Simulation summary

With B3LYP-D4/C-PCM with 12 explicit outer waters, we obtain for [Hg(C₅H₇O₂)(H₂O)₃]+ (solvent: water) (roughly seesaw, singlet, ligand bound by 1 C; ligand, in any protonation state: acetylacetonate) an average Hg–C bond distance to the ligand of 2.156 Å, a mean Hg–O(aqua) distance of 2.465 Å, a number of solute–H···OH₂ hydrogen bonds to the outer waters of 6 and a number of hydrogen bonds accepted from outer-sphere water molecules of 6.